Simulation summary

| Crystal | Space group | Theory | Remark | Result |
|---|---|---|---|---|
| Sr3Ru2O7 | Ccce | DFT-r2SCAN | the magnetic order is undecided | magnetization M 0.33 μB per atom |
| V₇Tc₇Ni₃Al₄B₁₄ | Amm2, #38 | DFT-PBEsol | - | atomic volume 9.8 Å³ per atom |
| ordered Ga₀.₅Al₀.₅I₂ | P2₁/c, #14 | DFT-HSE06 | - | E_f -0.69 eV/atom |
| ZrVSbO₇ | P2₁, #4 | r²SCAN+rVV10 | - | E_f -2.54 eV/atom |
| Ca₃Ti₃Cu₄ | Pmmn, #59 | DFT-r2SCAN | - | E_f 0.00 eV/atom |
| AuHfTiO5 | Cmm2 | r²SCAN+U | - | magnetization M 0.00 μB per atom |
| Cu₄Bi₂O | P1, #1 | r²SCAN+rVV10 | - | atomic volume 16.5 Å³ per atom |
| CaCO₃·5H₂O | Cc, #9 | r²SCAN+rVV10 | - | bulk elastic modulus 24 GPa |